Simulation summary

With MS2, we obtain for ScZrRuPt (F-43m) an electronic density of states near the Fermi level (within about 0.2 eV) of 0.731 states/eV per atom and an average band velocity magnitude at EF of 4.394 10⁵ m/s.
With LDA, we obtain for AgPbTeF (P4/nmm, No. 129) a harmonic average of the effective mass of holes over crystal directions of 0.292 mₑ.